Simulation summary

## AuMgKSe2 (space group P2/c)
DD-r2SCANH results
theoretical band gap: 3.77 eV

## GaKO2 (space group I-42d)
HSE06 results
theoretical band gap: 4.82 eV

## Mg2Sr2BaAs4 (space group C2/m)
r2SCAN+SOC results
theoretical band gap: 0.00 eV

## TiLa2CaO6 (space group R-3)
GW (G0W0 from PBE) results
theoretical band gap: 5.35 eV